Calculated properties

monoclinic Cu$_{2}$GaAlO$_{4}$ (space group C2/m, #12) by DFT (r2SCAN) → bulk modulus B$_{0}$ 181 GPa